* InGa₂N₂As (Imm2, No. 44): DFT-LDA average volume per atom 15.7 A^3/atom
* B5Bi2As2Sb (R3m): HSE calculated minimum direct band gap 1.103 eV
* CsMgAs (P4/nmm): HSEsol calculated band-gap energy 1.82 eV
* TiNBr (R3̄m, No. 166): rVV10 calculated band-gap energy 0.54 eV
* SnSSe (I2₁2₁2₁, No. 24), keeping the GeSSe lattice: r²SCAN average nearest-neighbor distance 2.435 angstrom, ⟨d_NN⟩ (Sn site, 4-fold coordination) 2.453 angstrom
* MgCdSnS₃ (P3m1, No. 156), -0.5% isotropic strain within the (112̄0) plane: r²SCAN-L ΔE vs. the undeformed cell 0.452 meV atom⁻¹, average in-plane stress (tensile positive) -0.603 GPa
* Sr₂SnSe₃ (P3̄m1, No. 164): PET-OMat-S (machine-learned potential) bulk modulus 43 GPa
* Cd₄ZnS₅ (R3m, No. 160): optB88-vdW directional harmonic mean hole mass ⟨1/m_h*⟩⁻¹ 0.322 m_0
* Y₂ZnAl (Fm3̄m, No. 225): r²SCAN (remark: doubtful: two programs disagree under PBEsol) total EPC strength λ 0.274
* Al₃P₂As (P3m1, No. 156): PET-OMAD-S (machine-learned potential) Voigt–Reuss–Hill shear modulus 40.02 GPa, E_Hill 102.5 GPa, single-crystal elastic constant C11 140.2 GPa, single-crystal elastic constant C12 52.25 GPa, single-crystal elastic constant C13 42.17 GPa, single-crystal elastic constant C33 147.6 GPa
* BaCrF6 (R-3m), at 4 GPa: SOGGA11 DOS within ~0.2 eV of E_F 0.992 states/eV per atom, spin polarization near the Fermi level 100 %, maximum local spin moment 1.926 Bohr magnetons
* MgSc₂Sn (P4/mmm, No. 123): GGA-PBEsol direction-averaged resistivity scaling figure of merit (ρ_0λ) 15.01 10⁻¹⁶ Ω m², basal-plane resistivity scaling figure of merit (ρ_0λ) 13.59 10⁻¹⁶ Ω m², ρλ along the c-axis 19.00 10⁻¹⁶ Ω m², VRH Poisson's ratio 0.247, polycrystalline longitudinal sound velocity 5.228 km/s, transverse elastic wave velocity in the polycrystal 3.028 km/s
* ZnHfSiO₅ (C2/c, No. 15): DFT-LDA enthalpy of formation -3.00 eV/atom
* TaNi₂Cu (I4̄m2, No. 119): SevenNet-l3i5 (machine-learned potential) (remark: without LO-TO splitting) maximum zone-center phonon frequency (no LO-TO splitting) 238 cm^-1
* Li₂MgCdN₂ (R3m, No. 160): CAM-B3LYP calculated minimum direct band gap 4.454 eV
* AuLiF₆ (R3̄, No. 148): r²SCAN+SOC average volume per atom 12.1 A^3/atom